DFT results

formula & space group & case & method & remark & result \\
\hline
MoN$_{3}$Y & Ama2, No. 40 & (010) slab, thickness t = 14.4 Å & DFT-PBEsol & - & electron affinity 3.67 eV \\
ZrSnS2Se2 & C2/m & Te substituting for Se (next to 1 Sn and 2 Zr), 1 in 8 & rVV10 & doubtful: it relaxed to a cell whose proportions differ from the given one's by over 8% & substitution energy 0.52 eV \\
BFe$_{2}$Ni & Pnma, No. 62 & - & DFT-r2SCAN & - & density of states within about 0.4 eV of the Fermi level 0.578 states/eV per atom; spin polarisation near the Fermi level -45.10 %; largest spin moment on one atom 2.418 μB \\
Zr2Ni3Ir & R-3m & - & DFT-HSE06 & doubtful: it includes the strain energy of another functional's geometry & formation energy -0.52 eV/atom \\
ScRh4 & C2/m & - & DFT-r2SCAN & - & density of states within about 0.4 eV of the Fermi level 0.983 states/eV per atom \\
BiIn$_{3}$S$_{6}$ & P2$_{1}$/m, No. 11 & - & PET-OMat-S+D3(BJ) (machine-learned potential) & - & shear modulus (Hill average) 20.80 GPa; Young's modulus (Hill average) 53.24 GPa; Poisson's ratio (Hill average) 0.280; longitudinal speed of sound in a polycrystal 3.543 km/s; transverse speed of sound in a polycrystal 1.960 km/s; elastic Debye temperature 229.0 K \\
Ba$_{3}$Bi$_{4}$O$_{12}$ & Im$\bar{3}$, No. 204 & neutral Bi$_\text{i}$, 38-atom cell, μ$_{i}$ = μ$_{i}$(pure element) & rev-vdW-DF2 & doubtful: it includes the strain energy of another functional's geometry & formation energy -3.36 eV \\
InPtSr & P2$_{1}$3, No. 198 & (001) slab, thickness t = 7.0 Å & DFT-r2SCAN & - & calculated band gap 0.00 eV \\
CdRb$_{2}$Sn & Cmcm, No. 63 & neutral V$_\text{Cd}$, 32-atom cell, μ$_{i}$ = μ$_{i}$(pure element) & PET-OMat-S (machine-learned potential) & - & formation energy 1.14 eV \\
Mg$_{2}$Ru$_{2}$Sn & - & (100) slab, with a thickness of about 10 Å, orientation given in the ordered crystal's own axes & DFT-PBEsol & - & density of states within about 0.2 eV of the Fermi level 0.976 states/eV per atom \\
CoFe$_{6}$Ni$_{4}$Pt & Cm, No. 8 & neutral Pt$_\text{Ni}$ (site 3 of 4), 36-atom cell, μ$_{i}$ = μ$_{i}$(pure element) & DFT-HSE06 & doubtful: it includes the strain energy of another functional's geometry & formation energy -0.74 eV \\
AgAl$_{4}$Au$_{3}$Cu$_{4}$Mn$_{4}$ & P$\bar{4}$3m, No. 215 & - & DFT-PBEsol & - & net magnetic moment 0.90 μB/atom \\